Simulation summary

At the DFT-r2SCAN level, a Bi substitutional on Ta in cubic perovskite KTaO3 (1/8 substitution) shows a unit-cell parameter a of 4.009 Å, an average of the 6 shortest interatomic distances from the doping site of 2.060 Å and a lattice volume change on a per-atom basis of 1.412 %.